Q: What does r²SCAN+U give for the (201) Ni<sub>3</sub>Mg<sub>2</sub>O<sub>8</sub> surface (C2/m, monoclinic) (spin-restricted)?
A: The surface energy is 1.75 J/m2.

Task: estimate the r²SCAN result for the (100) SnPt<sub>3</sub>S surface (Pm-3m, cubic).
Answer: surface energy 0.07 J/m2